Calculated properties

Within r²SCAN, intermetallic NdGa2 [P6/mmm] is found to have an imaginary dielectric function ε2 (interband only) at 3 eV of 14 and an imaginary dielectric function ε2 (interband only) at 5 eV of 9.2.

RbGdF4 [P4/mmm] was studied in r²SCAN, where its average Bader volume of Rb equals 24.3 Å^3, its average Bader volume of Gd equals 14.3 Å^3 and its average Bader volume of F equals 14.8 Å^3.

MgSc4C2Sb [P-6m2] was studied in r²SCAN, where its mean atomic volume equals 18.8 A^3/atom.

Y4N2Se2S [C2/m] was studied in r²SCAN, where its effective mass of electrons equals 0.98 m0.